Simulation summary

Formula  Space group  Theory  Atomic volume [Å³/atom]
O6ScSn2Ta  R3m, #160  r²SCAN+rVV10  14
Cs2SiZn  Cmcm, #63  r2SCAN meta-GGA  38